Calculated properties

ordered Mg0.5Cd0.5S (No. 123)
functional: r2SCAN shifted to the HSE06 gap
calculated onset above band gap: 1.34 eV
onset of direct absorption at 10 per μm: 4.05 eV
direct absorption at 589 nm: 0.00 per μm
efficiency of an ideal solar cell 0.5 μm thick by direct absorption: 3.9 %